DFT results

[r²SCAN+rVV10] AgBiSn3Te5 [R3m]: total magnetic moment per atom = 0.00 Bohr magnetons per atom
[r²SCAN+rVV10] LuMoN3 [Pna2_1]: mean atomic volume = 11.6 Å^3/atom
[r2SCAN meta-GGA] Y2Pt [Pnma]: width of the energy window where the principal components of Re ε differ in sign = 0.00 eV, metric chroma (C*) = 13, L* = 77, CIELAB a* = -2, b* = 12, plasma energy (minimum over polarisation directions) = 1.81 eV
[r²SCAN+rVV10] NaCu2S2 [Pnnm]: mean atomic volume = 17.8 Å^3/atom